Simulation summary

Task: estimate the r2SCAN+rVV10 result for a neutral germanium interstitial in triclinic ordered GeS0.375Se0.625 [P1, no. 1] (32-atom supercell, referenced to the pure elements).
Answer: formation enthalpy 2.16 eV

Q: What does r²SCAN give for a neutral Rh vacancy in Rh4NiZnIn2 [P4/mmm] (32-atom cell, from the pure elements)?
A: The formation enthalpy is 0.88 eV.

Q: What does r²SCAN give for a neutral missing boron atom (site 2 of 2) in monoclinic Cd5B3O9Cl [Cm, no. 8] (36-atom supercell, referenced to the pure elements)?
A: The formation enthalpy is 8.79 eV.

Q: What does HSE06 give for a neutral missing selenium atom (site 3 of 3) in orthorhombic Ag2FeGeSe4 [Pmn2_1, no. 31] (32-atom supercell, referenced to the pure elements) (remark: doubtful: it includes the strain energy of another functional's geometry)?
A: The formation enthalpy is 2.15 eV.

Q: What does PET-OMAD-S (machine-learned potential) give for a neutral Ru vacancy (8-fold site) in Hf3Ru4Al [R-3m] (32-atom cell, from the pure elements)?
A: The formation enthalpy is 2.26 eV.

Q: What does PET-MAD-S 1.6 (machine-learned potential) give for a neutral lanthanum interstitial in tetragonal La2Ta2O5Se2 [I4/mmm, no. 139] (33-atom supercell, referenced to the pure elements)?
A: The formation enthalpy is -1.78 eV.

Q: What does MACE-MPA-0 (machine-learned potential) give for a neutral missing sodium atom (next to 3 S and 3 Se) in trigonal ordered NaNbSe1.5S0.5 [P3m1, no. 156] (32-atom supercell, referenced to the pure elements)?
A: The formation enthalpy is 1.08 eV.

Q: What does HSE06 give for a neutral missing chlorine atom in tetragonal ReOCl4 [I4, no. 79] (30-atom supercell, referenced to the pure elements) (remark: doubtful: it includes the strain energy of another functional's geometry)?
A: The formation enthalpy is 1.35 eV.